First-principles data

| Formula | Case | Method | Remark | Result |
|---|---|---|---|---|
| a-Al₀.₈Ta₀.₂O₁.₀₃N₀.₄₄ on a 4H-SiC substrate | - | dielectric-dependent PBE0 | a learned potential made the glass | theoretical insulator gap 5.107 eV |
| BeTe(110) contacted by W | - | r2SCAN meta-GGA | - | interface energy 2.22 J/m² |
| BeSe(110) (F4̄3m)/GeTe(112̄0) (R3m) interface | - | r2SCAN+rVV10 with HSE06 band edges | - | valence offset (film less substrate) -1.49 eV; conduction offset (film less substrate) 1.14 eV |
| interstitial Cl at the MoSi₂(110)/Si(001) interface | 1.12 x 10^14 cm^-2 | HSE06 hybrid DFT | another sort of site lies lower; an idealized interface; the same calculation in r2SCAN failed its lab check | segregation energy (from the interior of Si) -2.44 eV; segregation energy (from the interior of MoSi2) -7.95 eV; partition energy (inside MoSi2 less inside Si) 5.51 eV; shift of the electron barrier (doped less clean) 0.08 eV |